Simulation summary

Calculations on the (110) surface plane of SC16 AsGa (film 9.7 angstroms in thickness) with DFT (LDA) yield an ionization energy of 4.89 eV. As measured, AsGa (F-43m) has an ionisation energy of 5.48 eV (single crystal, (110) face, 1x1 surface).
With hybrid DFT (HSE06), we obtain for the (001) surface plane of GaLiO2 (space group I41/amd, tetragonal) (film 10.7 angstroms in thickness) an ionization energy of 6.75 eV.
Calculations on the (110) surface plane of HLi4N (space group I41/a, tetragonal) (film 8.5 angstroms in thickness) with HSE06@PBE yield an ionization energy of 4.26 eV.
Calculations on the (11-20) surface plane of N-phase NaNbO3 (film 8.1 angstroms in thickness) with DFT (LDA) yield an ionization energy of 7.49 eV.
With DFT-PBEsol, we obtain for the (010) surface plane of AlAs2Ga2Sb (space group Imm2, orthorhombic) (film 10.3 angstroms in thickness) an ionization energy of 4.76 eV.
With hybrid DFT (HSE06), we obtain for an atomically thin sheet of BiSb3Te6 (space group Pm, monoclinic) (2 monolayers) an ionization energy of 4.88 eV.
With DFT (LDA), we obtain for the (110) surface plane of GaP (film 9.7 angstroms in thickness) an ionization energy of 5.42 eV. Experimentally, the (110) surface of GaP (F-43m) has an ionisation energy of 5.98 eV (single crystal, (110) face, 1x1 surface).
With DFT (LDA), we obtain for a sheet of AlCl3 an ionization energy of 8.13 eV.
Calculations on an atomically thin sheet of Bi2GeTe4 (space group R3m, rhombohedral) (1L) with DFT (LDA) (remark: doubtful) yield an ionization energy of 5.25 eV.
Calculations on the (11-20) surface of PdTeSe (space group P3m1) (3.9 Å film) with DFT-PBEsol yield an ionization energy of 4.26 eV.
With DFT (LDA), we obtain for an atomically thin sheet of Br2NbS2 (space group P-1, triclinic) (1L) an ionization energy of 5.76 eV.
With HSE03, we obtain for a neutral Hf antisite on the Zr site in a sheet of Hf2S5SeZr (simulation box of 36 atoms) an ionization energy of 6.64 eV.
With PBE+D3(BJ), we obtain for an atomically thin sheet of BiSbSeTe2 (space group R3m, rhombohedral) (3 monolayers) (remark: doubtful) an ionization energy of 4.94 eV.
Calculations on an atomically thin sheet of rhombohedral InSe (1L) with HSE06@PBE yield an ionization energy of 6.44 eV.
With DFT-PBE, we obtain for the (100) surface plane of O4SiTi (space group Pmn21, orthorhombic) (film 5.7 angstroms in thickness) an ionization energy of 7.37 eV.
With PBEsol+D3(BJ), we obtain for a (110)-oriented film of SSeSn (~8 Å thick ({100} of the parent cubic lattice)) an ionization energy of 5.82 eV.